First-principles data

BaFe2Nb4O14 [P-1]
functional: r²SCAN+U
CBM effective mass: 26.00 m_e

Ti2IrPdCu2Al2 [P-4m2, no. 115]
functional: r2SCAN
total DOS at the Fermi energy calculated with SOC: 0.55 per eV per atom

Mg2Pd4SnSb [R-3m]
functional: r2SCAN
Fermi-level DOS projected onto Pd 4d orbitals (per eV per Pd atom): 0.22
Fermi-level DOS projected onto Sn 5s orbitals (per eV per Sn atom): 0.10
Fermi-level DOS projected onto Sn 5p orbitals (per eV per Sn atom): 0.59
Fermi-level DOS projected onto Sb 5s orbitals (per eV per Sb atom): 0.12
Fermi-level DOS projected onto Sb 5p orbitals (per eV per Sb atom): 0.45

In2BiTe [R-3m]
functional: r²SCAN+rVV10
barycentre of the filled part of the Bi 6p band referenced to the Fermi energy: -2.57 eV
tellurium 5s occupation number per atom: 1.7
barycentre of the filled part of the Te 5s band referenced to the Fermi energy: -11.48 eV
tellurium 5p occupation number per atom: 4.2
barycentre of the filled part of the Te 5p band referenced to the Fermi energy: -3.13 eV

Ga2SnS4 [Cccm, no. 66]
functional: r2SCAN
convex hull distance ΔE_hull: 49 meV atom⁻¹
atomization energy per atom: 3.65 eV per atom
volumetric mass density: 4.01 g/cm3
formation energy with SOC: -0.684 eV per atom

Na2GaBS4 [I-4, no. 82]
functional: r2SCAN
gallium 4s occupation number per atom: 1.0
band center ε_4s − E_VBM of occupied Ga states: -7.42 eV
gallium 4p occupation number per atom: 1.8
boron 2p occupation number per atom: 2.3
sulfur 3p occupation number per atom: 4.7
band center ε_3p − E_VBM of occupied S states: -2.18 eV

K2SrCuCl5 [Cmc21]
functional: r²SCAN+rVV10
E_form: -2.11 eV per atom

Tl3F4 [R-3m, no. 166]
functional: r²SCAN with spin–orbit coupling
r2SCAN-calculated gap including spin-orbit effects: 3.01 eV